DFT results

| compound | space group | system | method | remark | result |
|---|---|---|---|---|---|
| alpha-quartz SiO2 | - | N_i defect, net magnetization 1 μB (q = -2), 0 μB (q = -3), metastable geometry for q = -2 | HSE06 | one charge is never the lowest (negative U); an unsure charge correction; one vibration describes it poorly; such values missed their lab check | Huang-Rhys parameter for charge state -2, from the relaxed geometry of charge state -3 45; 1D effective phonon energy ħΩ, charge -2, -2/-3 CCD 32 meV; Huang-Rhys parameter for charge state -3, from the relaxed geometry of charge state -2 91; 1D effective phonon energy ħΩ, charge -3, -2/-3 CCD 24 meV; FWHM at 0 K of the luminescence from hole capture by a centre of charge -3 0.51 eV |
| monoclinic HfO2 | P21/c, #14 | Os_Hf defect, spin state with total moment 0 μB for defect charge -2 and 1 μB for defect charge -3 | HISS | a lower electronic state was found; one charge is never the lowest (negative U); one vibration describes it poorly; such values missed their lab check | Huang-Rhys parameter for charge state -2, from the relaxed geometry of charge state -3 100; 1D effective phonon energy ħΩ, charge -2, -2/-3 CCD 21 meV; 1D effective phonon energy ħΩ, charge -3, -2/-3 CCD 20 meV |